Simulation summary

With r²SCAN+rVV10, we obtain for trisilylamine adsorbed on bare bixbyite In2O3(111) (coverage 0.56 per nm², intact) (remark: at best metastable, as a reacted form is lower in r2SCAN+rVV10) a shortest bond from adsorbate N to surface In of 2.31 angstrom, a shortest bond from adsorbate Si to surface O of 1.83 angstrom, a largest Δr(Si–N) upon adsorption of 0.197 angstrom and a largest Δr(Si–H) upon adsorption of 0.059 angstrom.